DFT results

## AlSr (#63), Va<sub>Sr</sub><sup>0</sup>, supercell of 32 atoms, under aluminum-rich conditions
optB88-vdW results
remark: doubtful: it includes the strain energy of another functional's geometry
formation energy: 0.76 eV